Calculations on the surface reaction SiF(CH3)3_ads → Si(CH3)3_ads + F_ads on single-crystal Mo(110) with harmonic transition-state theory on r²SCAN+rVV10//rev-vdW-DF2 (remark: the same calculation in rev-vdW-DF2 missed its lab check on barriers) yield a log10 of the forward rate constant in s⁻¹ (200 °C) of 5.4, a log10 of the forward rate constant in s⁻¹ (300 °C) of 6.3, a log10 of the forward rate constant in s⁻¹ (400 °C) of 7.0, a log10 of the backward rate constant in s⁻¹ (300 °C, per site at unit coverages) of 1.5 and a log10 of the reaction probability per collision from the gas (300 °C) of -3.8.
Calculations on the AlH(CH3)2Cl* + TaCl4* → Al(CH3)2Cl* + TaHCl4* step on the (110) surface of Al3Ta with Al termination with harmonic transition-state theory on RPBE//rev-vdW-DF2 (remark: the program warned about an electronic state; the barrier may be too low, as DFT didn't follow the whole path; a much lower path may exist) yield a log10 of the forward rate constant in s⁻¹ (200 °C, per site at unit coverages) of -8.1, a log10 of the forward rate constant in s⁻¹ (300 °C, per site at unit coverages) of -4.6 and a log10 of the forward rate constant in s⁻¹ (400 °C, per site at unit coverages) of -2.2.
Calculations on the surface reaction CH2C(CH)CH2(ads) + O(ads) → CH2C(C)CH2(ads) + OH(ads) on Ru(0001) with harmonic transition-state theory on r²SCAN+rVV10//rev-vdW-DF2 (remark: the same calculation in rev-vdW-DF2 missed its lab check on barriers) yield a log10 of the forward rate constant in s⁻¹ (200 °C, per site at unit coverages) of -2.5, a log10 of the forward rate constant in s⁻¹ (300 °C, per site at unit coverages) of 0.2, a log10 of the forward rate constant in s⁻¹ (400 °C, per site at unit coverages) of 2.2 and a log10 of the backward rate constant in s⁻¹ (300 °C, per site at unit coverages) of 3.7.
Calculations on the dissociation of cyclo[CH2CH2CHCHCH]* into CpH* and H* on the Co(0001) surface with harmonic transition-state theory on RPBE//rev-vdW-DF2 yield a log10 of the forward rate constant in s⁻¹ (200 °C) of 9.8, a log10 of the forward rate constant in s⁻¹ (300 °C) of 10.3, a log10 of the forward rate constant in s⁻¹ (400 °C) of 10.8 and a log10 of the backward rate constant in s⁻¹ (300 °C, per site at unit coverages) of 7.9.
Calculations on the reaction of adsorbed NH3 with adsorbed F to form adsorbed NH2 and HF on silicon-terminated RhSi(011) (MnP-type structure with b < a < c) with harmonic transition-state theory on optB88-vdW//rev-vdW-DF2 (remark: the same calculation in rev-vdW-DF2 missed its lab check on barriers; the saddle is mainly another motion than the bond's breaking) yield a log10 of the forward rate constant in s⁻¹ (200 °C, per site at unit coverages) of -1.6, a log10 of the forward rate constant in s⁻¹ (300 °C, per site at unit coverages) of 0.8, a log10 of the forward rate constant in s⁻¹ (400 °C, per site at unit coverages) of 2.5 and a log10 of the backward rate constant in s⁻¹ (300 °C, per site at unit coverages) of 11.9.
Calculations on the reaction Sc(CH3CH(CH2)CH3)Cl2* → Sc(CH3C(CH2)CH3)Cl2* + H* on Al/Sc-terminated Al3Sc(111) with harmonic transition-state theory on RPBE//rev-vdW-DF2 (remark: the barrier may be too low, as DFT didn't follow the whole path) yield a log10 of the forward rate constant in s⁻¹ (200 °C) of 7.3, a log10 of the forward rate constant in s⁻¹ (300 °C) of 8.3, a log10 of the forward rate constant in s⁻¹ (400 °C) of 9.1 and a log10 of the backward rate constant in s⁻¹ (300 °C, per site at unit coverages) of 5.9.
Calculations on AlBrI3(a) → AlI3(a) + Br(a) on the Al-terminated (110) face of Al3Ti with harmonic transition-state theory on rev-vdW-DF2 (remark: this method missed its lab check on barriers) yield a log10 of the forward rate constant in s⁻¹ (200 °C) of 2.9, a log10 of the forward rate constant in s⁻¹ (300 °C) of 4.6, a log10 of the forward rate constant in s⁻¹ (400 °C) of 5.8 and a log10 of the backward rate constant in s⁻¹ (300 °C, per site at unit coverages) of -4.0.
Calculations on the loss of one H atom from adsorbed HCHO to the Ni/Si-terminated NiSi(111) surface, leaving HCO* and H* with harmonic transition-state theory on RPBE//rev-vdW-DF2 yield a log10 of the forward rate constant in s⁻¹ (200 °C) of 3.5, a log10 of the forward rate constant in s⁻¹ (300 °C) of 5.1, a log10 of the forward rate constant in s⁻¹ (400 °C) of 6.3, a log10 of the backward rate constant in s⁻¹ (300 °C, per site at unit coverages) of 4.4 and a log10 of the reaction probability per collision from the gas (300 °C) of 0.0.
With harmonic transition-state theory on rev-vdW-DF2, we obtain for the loss of one H atom from adsorbed CH3CCHCCH to the Al/Ir-terminated IrAl(110) surface, leaving CH2CCHCCH* and H* (remark: this method missed its lab check on barriers) a log10 of the forward rate constant in s⁻¹ (200 °C) of 3.6, a log10 of the forward rate constant in s⁻¹ (300 °C) of 5.0, a log10 of the forward rate constant in s⁻¹ (400 °C) of 6.1 and a log10 of the backward rate constant in s⁻¹ (300 °C, per site at unit coverages) of 5.5.
With harmonic transition-state theory on r²SCAN+rVV10//rev-vdW-DF2, we obtain for the surface reaction CHCHCCHC_ads → CCHCCHC_ads + H_ads on single-crystal Ni(111) (remark: the same calculation in rev-vdW-DF2 missed its lab check on barriers) a log10 of the forward rate constant in s⁻¹ (200 °C) of 5.8, a log10 of the forward rate constant in s⁻¹ (300 °C) of 7.1, a log10 of the forward rate constant in s⁻¹ (400 °C) of 8.0 and a log10 of the backward rate constant in s⁻¹ (300 °C, per site at unit coverages) of 8.2.
With harmonic transition-state theory on RPBE//rev-vdW-DF2, we obtain for the splitting of an adsorbed C2H4 molecule into 2 CH2 adspecies on Al/Rh-terminated RhAl(110) a log10 of the forward rate constant in s⁻¹ (200 °C) of -8.3, a log10 of the forward rate constant in s⁻¹ (300 °C) of -4.7, a log10 of the forward rate constant in s⁻¹ (400 °C) of -2.1, a log10 of the backward rate constant in s⁻¹ (300 °C, per site at unit coverages) of 7.4 and a log10 of the reaction probability per collision from the gas (300 °C) of -17.3.
Calculations on SiHF2(a) → SiHF(a) + F(a) on the Si-terminated (10-12) face of TaSi2 with harmonic transition-state theory on rev-vdW-DF2 (remark: this method missed its lab check on barriers; the surface itself rearranges) yield a log10 of the forward rate constant in s⁻¹ (200 °C) of 10.0, a log10 of the forward rate constant in s⁻¹ (300 °C) of 10.4, a log10 of the forward rate constant in s⁻¹ (400 °C) of 10.8 and a log10 of the backward rate constant in s⁻¹ (300 °C, per site at unit coverages) of 10.0.